rev-vdW-DF2 run on Co(C2H4) adsorbed on Co(0001) finished: shortest bond from adsorbate Co to surface Co = 2.25 angstrom, longest Co–C bond in the adsorbed species = 2.05 angstrom, C-H bond length of the adsorbed species = 1.09 angstrom, carbon–carbon bond length in the adsorbate = 1.40 angstrom
rev-vdW-DF2 run on Co(cyclo[CCHCHCHCH]) adsorbed on Al/Co-terminated CoAl(110) finished: shortest bond from adsorbate Co to surface Co = 2.17 angstrom, minimum bond length from adsorbed-species cobalt to surface aluminum = 2.56 angstrom, minimum bond length from adsorbed-species carbon to surface cobalt = 1.92 angstrom, longest Co–C bond in the adsorbed species = 2.11 angstrom, maximum C-C bond length within the adsorbate = 1.46 angstrom
rev-vdW-DF2 run on Co(CH3C(O)CHC(CH2)O)(acac) adsorbed on Co/Si-terminated CoSi(100), acac: acetylacetonate finished: shortest bond from adsorbate Co to surface Co = 2.69 angstrom, minimum bond length from adsorbed-species cobalt to surface silicon = 2.81 angstrom, minimum bond length from adsorbed-species carbon to surface silicon = 1.99 angstrom, minimum bond length from adsorbed-species oxygen to surface cobalt = 2.01 angstrom, minimum bond length from adsorbed-species carbon to surface cobalt = 2.06 angstrom, minimum bond length from adsorbed-species oxygen to surface silicon = 1.80 angstrom